Computed values

We ran r2SCAN+U on RbIn2CrF6 (Pnnm) and found that its net moment is 0.30 μB per atom.
When TiVInC (P-6m2) is calculated with DFT (r2SCAN), the net moment is 0.00 μB per atom.
When Ti3Pd4Au2 (P-1) is calculated with DFT (r2SCAN), the net moment is 0.00 μB per atom.
We ran r2SCAN+U on Rb2CaV3F12 (R-3m) and found that its net moment is 0.39 μB per atom.
When MnPt3Sb8 (R-3) is calculated with DFT (r2SCAN), the net moment is 0.00 μB per atom.
When Na3Ni2HfO6 (C2/m) is calculated with r2SCAN+U, the net moment is 0.00 μB per atom.
We ran r2SCAN+rVV10 on AgOsOCl4 (P-1) and found that its net moment is 0.08 μB per atom.
We ran DFT (r2SCAN) on HfTi2Zn9 (R-3m) and found that its net moment is 0.00 μB per atom.
When PdH6C4O4 (P21/m) is calculated with r2SCAN+rVV10, the net moment is 0.00 μB per atom.
We ran r2SCAN+rVV10 on BaCaMnTe3 (Cmcm) and found that its net moment is 0.00 μB per atom.
When Cs2Cu3CoF12 (P1) is calculated with r2SCAN+U, the net moment is 0.00 μB per atom.
We ran r2SCAN+U on Li2CdFeCl6 (P1) and found that its net moment is 0.00 μB per atom.
We ran r2SCAN+rVV10 on CsCuInBr6 (P1) and found that its net moment is 0.00 μB per atom.
When Fe5NiIr4 (P4/mmm) is calculated with DFT (r2SCAN), the net moment is 0.00 μB per atom.
We ran DFT (r2SCAN) on Ce9Ni26P12 (P-6m2) and found that its net moment is 0.03 μB per atom.
When Sr3Fe2TeO9 (P-3m1) is calculated with r2SCAN+U, the net moment is 0.00 μB per atom.
We ran DFT (r2SCAN) on V3PtN (C2/m) and found that its net moment is 0.00 μB per atom.
When Y5Ru (P4/mmm) is calculated with DFT (r2SCAN), the net moment is 0.00 μB per atom.
We ran DFT (r2SCAN) on KCuCrSe2S (P21/m) and found that its net moment is 0.41 μB per atom.
We ran DFT (r2SCAN) on Mn2Pd3Cu2 (C2/m) and found that its net moment is 0.00 μB per atom.
We ran DFT (r2SCAN) on VMnRu2 (P4/mmm) and found that its net moment is 0.96 μB per atom.
We ran r2SCAN+U+rVV10 on RbMn(O2)Cl3 (Pcca) and found that its net moment is 0.00 μB per atom.
When Ba4GaO (Pmn21) is calculated with DFT (r2SCAN), the net moment is 0.19 μB per atom.
We ran r2SCAN+rVV10 on CsPdCl3 (Pm-3m) and found that its net moment is 0.00 μB per atom.